Computed values

The reaction Mo(CO)6 → Mo(CO)5* + CO on HfO2(-111) (monoclinic, hydroxylated, terminal OH 2.3/nm², bridging OH 2.3/nm²) (slab cell with a surface area of 1.31 nm²) was studied in r2SCAN+rVV10 (remark: this method missed its lab check on barriers), where its ΔE‡ (from the adsorbed state) equals 1.28 eV and its saddle-point energy relative to the isolated reactants equals 0.34 eV.